{"compound": "SiH3(NiPr2) adsorbed on α-quartz SiO2(0001) with 9.7 geminal silanols per nm²", "system": "coverage 0.70 per nm², intact", "method": "RPBE-D3//r2SCAN+rVV10", "remark": "the same calculation in r2SCAN+rVV10 missed its lab check", "energy of adsorption, negative when adsorption is favorable [eV]": -0.60}
{"compound": "cyclo[CH₂CH₂CH₂CH₂CH₂CH₂CH₂CH₂]/IrSi(011), Si-terminated (axes b < a < c)", "method": "r2SCAN+rVV10//rev-vdW-DF2", "remark": "the same calculation in rev-vdW-DF2 missed its lab check", "Ead (negative = bound) [eV]": -0.74, "ΔEf [CH₄(g)/H₂(g) reference] [eV]": 5.44}
{"compound": "atomic O adsorbed on fluorinated monoclinic HfO2(-111), with 18.3 F per nm²", "system": "coverage 0.76 per nm²", "method": "RPA@PBEsol//r2SCAN+rVV10", "remark": "not checked against measurements; the surface is metastable, as it has a lower form; a bond of the surface opens", "energy of adsorption, negative when adsorption is favorable [eV]": -1.30}
{"compound": "H2Se adsorbed on fluorinated α-Al2O3(0001), with 15.3 bridging F per nm²", "system": "coverage 0.73 per nm², intact", "method": "r2SCAN+rVV10 in VASP", "remark": "not checked against measurements", "energy of adsorption, negative when adsorption is favorable [eV]": -0.15}
{"compound": "CH₃-precovered Mo(110) (7.1 CH₃ per nm²) with adsorbed MoO₂Cl₂", "system": "supercell area of 1.12 nm²", "method": "optB88-vdW//rev-vdW-DF2", "remark": "the same calculation in rev-vdW-DF2 missed its lab check on clean surfaces", "Ead (negative = bound) [eV]": -2.77}
{"compound": "dicobalt hexacarbonyl tert-butylacetylene adsorbed on amorphous InGaZnO4 with 6.9 OH per nm²", "system": "coverage 0.43 per nm², intact", "method": "HSE06-D3//r2SCAN+rVV10", "remark": "not checked against measurements; one small patch, and a learned potential made the glass; the surface is metastable, as it has a lower form", "energy of adsorption, negative when adsorption is favorable [eV]": -1.04}
{"compound": "Cr(CO)₆ on Si(100)-(2×1) with each dimer atom capped by a single Cl", "system": "undissociated, 0.85 molecules/nm²", "method": "rev-vdW-DF2//r2SCAN+rVV10", "remark": "not checked against measurements", "energy of adsorption, negative when adsorption is favorable [eV]": -0.26}
{"compound": "CH4 adsorbed on Ru(0001) precovered with 6.9 CH3 per nm²", "system": "1.02 nm² cell", "method": "r2SCAN+rVV10//rev-vdW-DF2", "remark": "the same calculation in rev-vdW-DF2 missed its lab check on clean surfaces", "Ead (negative = bound) [eV]": -0.15, "E_ads − E_ads(clean surface), positive if weaker [eV]": 0.03}
{"compound": "SiHBr₃ on the Si-terminated (110) surface of Mo₃Si", "method": "r2SCAN+rVV10//rev-vdW-DF2", "remark": "the same calculation in rev-vdW-DF2 missed its lab check; some starts fell apart, so it may be short-lived", "Ead (negative = bound) [eV]": -0.64, "ΔE_form with HBr, SiH₄ and H₂ gases as the energy reference [eV]": -3.05}
{"compound": "SiCl3N(CH3)2 adsorbed on Si-terminated hexagonal MoSi2(10-11)", "method": "r2SCAN+rVV10//rev-vdW-DF2", "remark": "the same calculation in rev-vdW-DF2 missed its lab check", "Ead (negative = bound) [eV]": -0.68, "formation energy referenced to gas-phase CH₄, NH₃, SiH₄, HCl and H₂ [eV]": -1.68}
{"compound": "IrF₆ adsorbed on the Al/Ir-terminated IrAl(110) surface", "method": "r2SCAN+rVV10//rev-vdW-DF2", "remark": "the same calculation in rev-vdW-DF2 missed its lab check; the surface itself rearranges; some starts fell apart, so it may be short-lived", "Ead (negative = bound) [eV]": -4.55, "E_form (ref. Ir(s), HF(g), H₂(g)) [eV]": 1.35}
{"compound": "TaCl₅ adsorbate on dimerized Si₀.₅Ge₀.₅(100), 2×1 reconstruction, every dimer atom carrying exactly one H", "system": "undissociated, 0.82 molecules/nm²", "method": "rev-vdW-DF2//r2SCAN+rVV10", "remark": "not checked against measurements; one random arrangement of the alloy", "energy of adsorption, negative when adsorption is favorable [eV]": -0.76}
{"compound": "H₂O adsorbed on the Ni/Si-terminated NiSi(111) surface", "method": "r2SCAN+rVV10//rev-vdW-DF2", "remark": "the same calculation in rev-vdW-DF2 missed its lab check", "Ead (negative = bound) [eV]": -0.78}
{"compound": "H₂O₂ on the bare (110) surface of rutile TiO₂", "system": "undissociated, 0.87 molecules/nm²", "method": "rev-vdW-DF2//r2SCAN+rVV10", "remark": "depends on the slab's thickness", "energy of adsorption, negative when adsorption is favorable [eV]": -1.07}
{"compound": "HBr on fluorinated bixbyite Y₂O₃(111) (3.1 bridging F/nm²)", "system": "undissociated, 0.52 molecules/nm²", "method": "ωB97M-V//r2SCAN+rVV10", "remark": "not checked against measurements; at best metastable, as a reacted form is lower in r2SCAN+rVV10", "energy of adsorption, negative when adsorption is favorable [eV]": -0.45}
{"compound": "GaEt3 adsorbed on fluorinated bixbyite In2O3(111), with 10.1 F per nm²", "system": "undissociated, 0.56 molecules/nm²", "method": "r2SCAN+rVV10", "remark": "not checked against measurements; the gap nearly closes, so it's sensitive to the cell and method; one of several forms of this termination; at best metastable, as a reacted form is lower in r2SCAN+rVV10", "energy of adsorption, negative when adsorption is favorable [eV]": -1.39}